Calculated properties

gas-phase reaction Hf(NMe2)3(dmae) → Hf(NMe2)3 + dmae, dmae: 2-dimethylaminoethoxo by a collision-limit estimate on ωB97M-V//PBE0-D3(BJ) (remark: not checked against measurements) → log10(k∞,max/s⁻¹) at 200 °C -38.9, log10(k∞,max/s⁻¹) at 300 °C -28.4, log10(k∞,max/s⁻¹) at 400 °C -21.0
the reaction Mo(NH2)(CO)* → Mo(NH2)* + CO* on Mo/N-terminated β-Mo2N(001) by harmonic transition-state theory on r²SCAN+rVV10//rev-vdW-DF2 (remark: the same calculation in rev-vdW-DF2 missed its lab check on barriers) → log10 k_fwd (s⁻¹) at 200 °C 6.0, log10 k_fwd (s⁻¹) at 300 °C 7.3, log10 k_fwd (s⁻¹) at 400 °C 8.2
the reaction RhH(CO)3* → Rh(CO)3* + H* on Rh(111) by harmonic transition-state theory on RPBE//rev-vdW-DF2 → log10 k_fwd (s⁻¹) at 200 °C 9.8, log10 k_fwd (s⁻¹) at 300 °C 10.4, log10 k_fwd (s⁻¹) at 400 °C 10.7, common logarithm of the rate constant of the back reaction in s⁻¹ per site, at 300 °C and unit coverages 9.6
hydroxylated (101) surface of α-cristobalite SiO₂ with 4.9 single silanol groups nm⁻², etch step (*O)2SiF2 + HF(g) + HF(g) → (*O)SiF3 + *OH + HF(g) (HF breaking the Si-O back bond, with a second HF as the proton's relay; once the site has reacted with 1 HF), 1.63 nm² surface cell by HSE06-D3(BJ)//r²SCAN+rVV10 (remark: not checked against measurements) → coadsorption energy of the two molecules before reaction (negative = bound) -1.28 eV, reaction energy from the separated reactants to the separated products -0.27 eV, energy of the separated products relative to the separated reactants, at the most favourable site found -0.39 eV, reaction energy from the separated reactants to the adsorbed products, before desorption -0.73 eV, desorption energy of the volatile product 0.46 eV
gas-phase addition of SiH₄ to MoOCl₃ to form Mo(SiH₃)(OH)Cl₃ by ωB97X-D3(BJ) → activation entropy at 298 K and 1 bar relative to the separated reactants on the doublet surface -161.7 J/(mol K), ZPE(TS) − ΣZPE(isolated reactants) for the doublet path 2.0 kJ mol⁻¹
one Ir atom on defect-free freestanding single-layer GaSe by rev-vdW-DF2 on r²SCAN+rVV10 geometries (remark: the same calculation in r2SCAN+rVV10 missed its lab check; may not be converged) → energy at the penetration transition state, referenced to the free atom -2.12 eV
gas-phase reaction Al(C2H5)2(CH3O) → Al(C2H5)(CH3O)(CH2) + CH3 by optB88-vdW//PBE0-D3(BJ) (remark: not checked against measurements) → enthalpy of reaction at 298 K 332.7 kJ mol⁻¹
2×1 reconstruction of the clean Si(001) surface, reaction Si2H6(g) → Si2H5* + H* (dissociative adsorption) at facing atoms of two dimer rows (bare Si and bare Si), 2.36 nm² surface cell by rev-vdW-DF2//r²SCAN+rVV10 (remark: not checked against measurements) → energy of adsorption before reaction, with negative values for bound states -0.61 eV
Au3 cluster on Ti(0001), most favorable adsorption geometry found, cluster unreacted with the surface by r²SCAN+rVV10 (remark: this method missed its lab check; the slab's magnetism may be an artefact) → per-atom dissociation energy of the supported cluster into isolated adatoms 0.09 eV, reaction energy for cluster(N) → cluster(N−1) + isolated adatom, all adsorbed 0.15 eV, E_f/atom, referenced to the bulk metal -0.70 eV, binding energy per atom relative to free atoms (positive = bound) 4.52 eV
gas-phase dissociation IrCp(OH2) → IrCp + H2O by r²SCAN-D4//ωB97X-D3(BJ) (remark: not checked against measurements; a ground state's spin is unsure) → 0 K bond dissociation energy 0.93 eV
WCl₆ adsorbed at the bare (-111) face of monoclinic ZrO₂, intact molecule, surface coverage 0.75 nm^-2 by RPBE-D3//r²SCAN+rVV10 (remark: not checked against measurements; at best metastable, as a reacted form is lower in r2SCAN+rVV10; a bond of the surface opens) → adsorption energy (negative if bound) -1.06 eV
neutral K atom interacting with a neutral Pd atom in vacuum, lowest electronic state found, head-on collision, vs. center-of-mass energy by scalar-relativistic CCSD(T) (remark: not checked against measurements) → internuclear separation at closest approach for E = 1000 eV 0.580 angstrom, internuclear separation at closest approach for E = 3000 eV 0.3955 angstrom
dissociative electron attachment to gas-phase MoF₃Cl₃ yielding MoF₃Cl₂⁻ + Cl by r²SCAN-D4//ωB97X-D3(BJ) (remark: not checked against measurements) → thermochemical reaction threshold ΔE(0 K) -1.22 eV
reaction Ir(hfac)(CO)2* + H* → Ir(CO)2* + Hhfac* on Ir(111), Hhfac: hexafluoroacetylacetone (enol), hfac: hexafluoroacetylacetonate by harmonic transition-state theory on optB88-vdW//rev-vdW-DF2 (remark: the same calculation in rev-vdW-DF2 missed its lab check on barriers; the saddle is only one stage's, and another may be higher; DFT didn't follow the whole path) → log10 of the forward rate constant in s⁻¹ at 200 °C, per site at unit coverages 2.4, log10 of the forward rate constant in s⁻¹ at 300 °C, per site at unit coverages 4.2, log10 of the forward rate constant in s⁻¹ at 400 °C, per site at unit coverages 5.5, common logarithm of the rate constant of the back reaction in s⁻¹ per site, at 300 °C and unit coverages 5.9
amorphous Al₂O₃ with 7.2 OH per 100 Å² of surface, reaction OH* + PhPO3H2 → C6H6O3P* + H2O (PhPO3H2 = phenylphosphonic acid), 1.11 nm² supercell by optB88-vdW//r²SCAN+rVV10 (remark: r2SCAN+rVV10 missed its lab check on barriers; includes a surface proton's move; one patch of a glass that a learned potential made; the slab has a lower form) → activation energy from the adsorbed state 0.44 eV
electron-induced dipolar dissociation of gaseous BH₂(SiH₃) into H⁻ and BH(SiH₃)⁺ by CCSD(T)//ωB97X-D3(BJ) (remark: not checked against measurements) → thermochemical reaction threshold ΔE(0 K) 11.08 eV
perovskite SrTiO₃ with 1 Ti replaced by Zr in a supercell of 4 formula units, P1 phase, (001) film, biaxial strain of -1%, a ≤ b in pseudocubic notation by DFT-LDA (remark: not checked against measurements; for one orientation of the dopants; omits the quantum motion that keeps real SrTiO3 non-polar; includes local shifts around the defects) → mean Ti polar displacement ⟨ua⟩ 0.002 angstrom, average Ti polar off-centering along b 0.002 angstrom, average polar shift of Ti in the c direction 0.080 angstrom
amorphous mixed oxide of indium, gallium and zinc in the atomic proportions 1:4:1, O atom (neighbours Ga at 1.82 Å (which has 5 O), Ga at 2.05 Å (4 O), In at 2.21 Å (4 O); 2.05 Å from the defect) at an O vacancy holding one H (charge -1; as H on metal; the missing O was bonded to 3 Ga; nearest metals Ga at 1.8 Å, Ga at 2.0 Å, Ga at 2.3 Å, In at 2.8 Å and Ga at 2.9 Å) by LAK ΔSCF on r²SCAN geometries (remark: not checked against measurements; a learned potential made the glass; metals trap two of the electrons, and in HSE06 such forms are almost never as stable as charge +1; includes a lasting rearrangement of the glass; without the cell's charged background, about 0.2 eV higher per unit of positive charge) → O 1s BE shift vs. mean O BE of the defect-free film -0.17 eV
carbon interstitial impurity at the Σ3 (111)[1-10] symmetric tilt grain boundary of CsCl-type NiAl, one solute per 0.57 nm² of boundary area by r2SCAN meta-GGA (remark: not checked against measurements) → change in ideal work of separation per segregant atom, Rice-Wang thermodynamic model, segregant at its most favourable site on either fracture surface (negative if embrittling) -0.23 eV, areal change in separation energy caused by the solute, for the most favorable site on either fracture surface -0.06 J m⁻², E(solute at its most stable site on either fracture surface) − E(solute on an interstitial site in bulk NiAl) -1.55 eV
N3≡Ga• dangling bond near the SiO₂/GaN polar-face interfaces, 0.7 Å into the GaN from interface 1, the Ga face, (0001), of GaN against SiO2, total charge 0, reaction: among the atoms of Ga• + HF, a step that breaks Ga-O, Ga-F, Ga-O and O-H and forms Ga-F and H-H by HISS (remark: one path at one site in one model; an end point may not be fully relaxed; may include a change elsewhere in the stack; not checked against measurements) → formation energy of the final state from the neutral dangling bond and gas-phase HF -0.76 eV, ΔE of reaction, isolated reactants to isolated products 0.48 eV
neutral Y atom interacting with a neutral Pb atom in vacuum, lowest-energy electronic solution found by scalar-relativistic r²SCAN → energy of the highest occupied orbital at an internuclear distance of 1.4 Å -3.34 eV, energy of the highest occupied orbital at an internuclear distance of 1.5 Å -3.95 eV, energy of the highest occupied orbital at an internuclear distance of 1.6 Å -3.91 eV, energy of the highest occupied orbital at an internuclear distance of 1.8 Å -3.89 eV, energy of the highest occupied orbital at an internuclear distance of 2 Å -3.95 eV, energy of the highest occupied orbital at an internuclear distance of 2.2 Å -3.92 eV
BHF₂(ads) on Mo(110) by r²SCAN+rVV10//rev-vdW-DF2 (remark: the same calculation in rev-vdW-DF2 missed its lab check) → adsorption energy E_ads (negative = bound) -1.42 eV, formation energy relative to HF(g), BH₃(g) and H₂(g) -4.43 eV
RuAl (Pm-3m), Al-rich by 0.2 at.% by PBEsol + transition-state theory with r²SCAN vibrations (remark: the same calculation in r2SCAN missed its lab check on diffusion in compounds; uses lower magnetic states in which it wasn't relaxed; a lower path may exist) → -d ln D/d(1/kBT) at 300 °C, D being the net-transport (not tracer) diffusivity of Al 3.30 eV, base-10 logarithm of the net-transport diffusion coefficient of aluminum, as distinct from its tracer value, in cm²/s at 100 °C -49.7, base-10 logarithm of the net-transport diffusion coefficient of aluminum, as distinct from its tracer value, in cm²/s at 300 °C -34.2, base-10 logarithm of the net-transport diffusion coefficient of aluminum, as distinct from its tracer value, in cm²/s at 400 °C -29.9
gas-phase reaction MoCl4(PMe3)2 + SiH4 → MoHCl3(PMe3)2 + SiH3Cl by r²SCAN-D4//PBE0-D3(BJ) (remark: not checked against measurements; oxidative addition wasn't searched) → enthalpy of activation, ΔH‡, at T = 298 K for a single step, with separated reactants as the zero of enthalpy 139.3 kJ mol⁻¹